Crystal, System, Functional, Spin population summed over all Ga atoms [electrons], Spin population summed over all N atoms [electrons], Spin population summed over all Sc atoms [electrons]
GaN (gallium(III) nitride), "scandium dopant on a gallium site adjacent to a vacancy on the gallium sublattice (ScGa–VGa), charge state -2, total spin 1/2, approximate point group C1", r²SCAN on HSE06 geometries, -0.02, 1.02, 0.00